Ag₂CaSrAsP (P3̄m1, #164), +3% biaxial strain in the (0001) plane, other dimensions held
functional: N12
strain energy Es: 21.77 meV atom⁻¹
direction-averaged in-plane stress σip (positive for tension): 5.038 GPa